## HfF4 adsorbed on the α-cristobalite SiO2 (101) surface (4.9 single silanols nm⁻²), associative (non-dissociative) adsorption at 0.61 nm⁻²
HSE06-D3//r2SCAN+rVV10 results
remark: the same calculation in r2SCAN+rVV10 missed its lab check
adsorption energy (negative if bound): -1.60 eV

## (1,5-cyclooctadiene)(ethylcyclopentadienyl)iridium adsorbed on hydroxylated α-Al2O3(0001), with 15.3 bridging OH per nm², coverage 0.73 per nm², intact
RPBE-D3//r2SCAN+rVV10 results
remark: not checked against measurements
adsorption energy (negative if bound): -1.00 eV

## HfCl4 adsorbed on bare Si(111), with adatoms and rest atoms (2×2), associative (non-dissociative) adsorption at 0.65 nm⁻²
HSE06-D3//r2SCAN+rVV10 results
remark: the same calculation in r2SCAN+rVV10 missed its lab check; partly dissociated, with a bond stretched by over 18%; at best metastable, as a reacted form is lower in r2SCAN+rVV10
adsorption energy (negative if bound): -1.60 eV